Computed values

[ωB97M-V/C-PCM//B3LYP-D4] HF-aided reaction of Si(NHSiH₃)₃-NH₂ (SiN cluster model) with liquid water to break the Si-N bond, associative attack at 1 molar etchant, with 3 more water molecules included explicitly (remark: this method missed its lab check; ωB97M-V's Si-N barriers are far below those from measured etch rates): Gibbs free energy of activation ΔG‡ at 25 °C for the greatest climb from the reactants or any previously reached minimum (whether or not on the path) = 79.0 kJ/mol, log10(k_Eyring/s⁻¹) per bond at 25 °C with 1 mol/L etchant = -1.1
[r²SCAN] cation-deficient wurtzite ZnO with 2.08% of cation sites vacant to compensate In on 4.17% of cation sites, zero stress, one Zn₄₅In₂O₄₈ SQS supercell, best unconstrained minimum-energy path found for switching 48 f.u. (remark: not checked against measurements): ferroelectric switching energy barrier = 48.4 meV per formula unit
[r2SCAN+rVV10] (101) facet of anatase TiO₂, fluorinated with 10.3 F per nm², reaction Ti(hfac)2* + 2 F* → Ti vacancy + TiF2(hfac)2(g) at a top Ti atom (originally bonded to 4 O and 2 F), A = 1.16 nm² per surface cell (remark: not checked against measurements; a state may be metastable; crowded by its periodic images): ΔE_des of the etch product = 2.44 eV
[r²SCAN] additional N atom in a-WSi₂, mean across supercells, equilibrium occupancy θ = 0.5 at the most stable site, ideal N₂ gas (remark: not checked against measurements; a learned potential made the glass): gas pressure at 25 °C as log₁₀(p/bar) = -20.5, gas pressure at 100 °C as log₁₀(p/bar) = -14.5, gas pressure at 400 °C as log₁₀(p/bar) = -3.9
[r²SCAN] low-density amorphous structure of InGaZnO₄ at 5.24 grams per cubic centimetre, Zn atom (neighbours O at 1.94 and 2.00 Å; H at 1.55 Å; nearest metal In at 2.93 Å; 1.55 Å from the defect) at an O vacancy holding one H (charge 0; as H on metal; the missing O was bonded to 1 In, 1 Ga and 1 Zn; nearest metals Zn at 2.1 Å, Ga at 2.2 Å, In at 2.3 Å, Zn at 2.8 Å and In at 3.0 Å) (remark: a learned potential made the glass; this form is never the stable one in HSE06): s-projected atomic spin population (PAW sphere) = -0.002 electrons, p-electron spin moment of the atom within its PAW sphere = 0.006 electrons, l = 2 spin population in the atom's PAW augmentation sphere = 0.007 electrons
[DD-RSH-CAM] ordered Sc₀.₁₂₅Al₀.₈₇₅N (Cm, monoclinic), Ba atom occupying a Sc lattice site (Ba(Sc)), alloy with ordered site occupancies: d_min(Ba–N), q = -1 = 2.36 Å, off-centre displacement of the Ba atom at charge -1 = 0.20 Å
[r2SCAN+rVV10] Hf₀.₅Zr₀.₅O₂:Ce (Pca2₁, Ce on 9.38% of cation sites), zero stress, one Zr₁₅Hf₁₄Ce₃O₆₄ SQS supercell, coherent switching path through the t-phase: saddle-point volume per cation site = 34.24 Å³, calculated Eg (at the transition state) = 2.51 eV
[rev-vdW-DF2] GaN(0001) with Ga on-top site coverages θ(OH) = 0.75 and θ(H₂O) = 0.25, band of the O-H stretch of hydrogen-bonded OH bonded to Ga (one mode per cell), A_cell = 1.0 nm² (remark: the slab has an unscreened polarization field): bond length averaged over the stretching bonds = 0.983 Å
[rev-vdW-DF2] B in place of one N atom 4.8 Å below the N-terminated ε-TaN(10-11) surface (remark: this method missed its lab check on pure metals): substitution energy (B taken from gaseous BH3 minus 3/2 H2, N returned to gaseous NH3 minus 3/2 H2) = 1.00 eV
[r2SCAN+rVV10//rev-vdW-DF2] the reaction CH3N(CH2)CH2* → CH3N(CH)CH2* + H* on Ni(111) (remark: the same calculation in rev-vdW-DF2 missed its lab check): transition-state energy relative to the adsorbed reactant = 0.56 eV
[LAK on r2SCAN geometries] amorphous In-Ga-O with In:Ga = 1:2, Ga atom (neighbours O at 1.81, 1.83, 1.89 and 1.89 Å; nearest metal Ga at 2.99 Å; 4.85 Å from the defect) at an O vacancy holding one H (charge 0; as H on metal; the missing O was bonded to 2 Ga; nearest metals Ga at 1.6 Å, Ga at 1.9 Å, Ga at 2.6 Å, In at 3.2 Å and Ga at 3.5 Å) (remark: not checked against measurements; a learned potential made the glass; it may ionize in a larger cell; the isotropic part lacks core polarization; this form is never the stable one in HSE06): isotropic hyperfine parameter for ⁶⁹Ga = 73.6 MHz, principal value of A(⁶⁹Ga) with the smallest magnitude = 71.2 MHz, principal value of A(⁶⁹Ga) with the second-largest magnitude = 71.3 MHz, principal ⁶⁹Ga HFCC (largest in magnitude) = 78.5 MHz
[LAK on r2SCAN geometries] a-In–Ga–Zn–O with cation ratio In:Ga:Zn = 3:2:1, Ga atom (bonded to 4 O at 1.81 to 1.90 Å), melt-quench model no. 2, without defects (remark: such values missed their lab check; a learned potential made the glass): nuclear quadrupole coupling constant C_Q of ⁷¹Ga = 17.7 MHz
[rev-vdW-DF2 on r2SCAN+rVV10 geometries] hydrogenated amorphous silicon-carbon alloy (a-SiC:H) with 42 at.% H (model composition Si₄₀C₄₄H₆₀), reaction Si-Si + H2 → Si-H + H-Si of one molecule with one Si-Si bond, for one 2.28 Å bond taken as typical, between an attacked Si with 2 C and 2 Si nearest neighbours and a leaving Si with 3 C and 1 Si at 103°, 112° and 117° to the bond (remark: the same calculation in r2SCAN+rVV10 missed its lab check on reaction energies; the glass is a bond-switching model): energy of the product minus that of the free molecule plus the empty glass = 1.02 eV
[optB88-vdW//rev-vdW-DF2] SiCl₂N(C(CH₃)(NCH(CH₃)₂))(CH(CH₃)₂)* on Co/Si-terminated CoSi(100) (remark: the same calculation in rev-vdW-DF2 missed its lab check): formation energy with respect to gaseous CH₄, NH₃, SiH₄, HCl and H₂ = 1.94 eV
[r2SCAN+rVV10] H-saturated Si(111) (one H bonded to each top Si atom) after 2.6 HF per nm² have been adsorbed, A = 1.15 nm² per surface cell (remark: a rebuilt layer, which a real surface needn't reach; from a provisional projection): mean F-Si ICOHP for added F bonded to 1 Si = -8.67 eV, ICOBI bond index of the F–Si bonds, averaged over added F with Si coordination number 1 = 0.68
[PBEsol on HSE06 geometries] C (Fd-3m), N on C's site next to a vacancy of C, charge -2, spin 1/2, about Cs symmetry, nucleus: C with 4 C at 1.53 to 1.55 Å, 2.45 Å from the atom with the most spin, mean of 2 alike, the higher in isotropic coupling's size of 2 such: isotropic HFCC for ¹³C = 20.3 MHz, b(¹³C) (where A∥ = a + 2b) = 2.38 MHz, local spin population from Voronoi analysis = 0.020 electrons
[PBE0-D3(BJ)//ωB97X-D3(BJ)] NO⁻ formation from gaseous Mo(CO)₂(NO) by electron-induced ion-pair dissociation, leaving Mo(CO)₂⁺ (remark: not checked against measurements): reaction threshold energy from thermochemistry at 0 K = 9.70 eV
[transition-state theory on r2SCAN+rVV10] bare Mo(110), reaction [C4H9S]* + SiH2(NEt2)2 → NEt2* + [C4H9S]SiH2(NEt2) (SiH2(NEt2)2 = bis(diethylamino)silane) at a full inhibitor layer of butanethiol (bound by BuSH → C4H9S* + ½ H2; 5.9 per nm²), less one molecule per cell,, 1.54 nm² cell, gas at 10 Pa (remark: not checked against measurements; from a constrained structure, not a true saddle; the final products' energy is unknown; with estimated vibrations): log10(r_net / s⁻¹) per site at 150 °C, competing reactions neglected = -56.8, log10(r_net / s⁻¹) per site at 250 °C, competing reactions neglected = -46.6, log10(r_net / s⁻¹) per site at 350 °C, competing reactions neglected = -39.6
[r2SCAN+rVV10] a-SiO₂ slab with 4.1 surface OH per nm², full inhibitor layer of pyrrole (bound by pyrrole + OH* → C4H4N* + H2O), lateral cell area 1.45 nm², 2.8 molecules per square nanometre (remark: this method missed its lab check on layers' densities and losses; one patch of a glass that a learned potential made; the full layer is unfavourable at 200 °C and 100 Pa; the slab has a lower form; this layer may not form): reaction energy per molecule, averaged over the layer = 0.54 eV, re-adsorption reaction energy of the least strongly bound molecule = 0.78 eV
[PBEsol ΔSCF on r2SCAN+rVV10 geometries] fluorinated monoclinic HfO2(-111), with 18.3 F per nm², C atom (in CH3Al; bonded to 3 H and Al) of reacted AlMe3 (split into CH3Al (on F) and C2H6 (with no bond to the surface)), coverage 0.76 per nm² (remark: not checked against measurements; the surface is metastable, as it has a lower form; other products may be lower): ΔEB(C 1s) relative to gaseous Me3Al (reference C bound to 3 H and Al) = 1.34 eV
[r2SCAN+rVV10] substitutional zirconium at the Hf site in the 180° polarization domain wall lying on (010) in Pca2_1 Hf₀.₅Zr₀.₅O₂, with the tetragonal pattern kept and the polar layers in register, cations ordered in planes that alternate along c, at -2% biaxial strain across the polar axis, charge 0, defect at (0, 0, 0) of the non-polar parent's cell, one defect per 53 Å² of wall, wall moving with oxygen staying in its cation tetrahedron (remark: not checked against measurements): intrinsic domain-wall motion barrier (no defect) for the same wall area = 0.116 eV
[HSE06 on r2SCAN geometries] beryllium oxide (P6₃mc, hexagonal), (101̄0) inversion domain boundary with the IDB* structure, ε∥ = +2% (biaxial, in-plane, tension positive), repeat distance 30 Å (remark: not checked against measurements): calculated band gap of the perfect crystal = 9.136 eV
[ωB97M-V/SMD//B3LYP-D4 with no outer waters] aqueous [Ru(C6H5N3)(OH)(H2O)4]²⁺, octahedral, doublet, ligand bound by 1 ring N, protonated at ring N; ligand, in any protonation state: benzotriazole: q_IAO(Ru) = 1.31 e, intrinsic atomic orbital charge on the benzotriazole ligand = 0.30 e, mean q_IAO per H₂O ligand = 0.21 e, sum of IAO atomic charges over the OH ligand = -0.44 e, intrinsic atomic orbital (IAO) charge of the most positive hydrogen = 0.451 e, net spin population (α − β) on Ru = 0.84
[ωB97M-V//ωB97X-D3(BJ)] the gas-phase dissociation C2F5Br → C2F5 + Br, parent molecule: bromopentafluoroethane (remark: not checked against measurements): 0 K bond dissociation energy = 2.89 eV